Computed values

SCAN+rVV10 gives monoclinic Rh$_2$RuFeLa$_4$Ge$_8$ (space group Cm) (remark: doubtful: it includes the strain energy of another functional's geometry) a ΔE$_{mix}$ vs. Amm2 La$_2$FeRhGe$_4$ and Amm2 La$_2$RuRhGe$_4$ of -2.122 meV/atom.